DFT results

Calculations on Ti diffusion along the (20-21)[1-210] symmetric tilt grain boundary in hcp Ru with PBEsol (remark: the same calculation in r2SCAN missed its lab check) yield an energy of the substitutional Ti above the most stable state of Ti there of 0.00 eV and an energy of the pair of substitutional Ti and a vacancy on Ru sites above the most stable state of Ti there of 1.41 eV.
With PBEsol, we obtain for Ti diffusion along the Σ9 (114)[1-10] STGB in bcc Mo (remark: the same calculation in r2SCAN missed its lab check) an energy of the substitutional Ti above the most stable state of Ti there of 0.00 eV, an energy of the pair of substitutional Ti and a vacancy on Mo sites above the most stable state of Ti there of 1.52 eV and an energy of the Ti interstitial or interstitialcy above the most stable state of Ti there of 1.39 eV.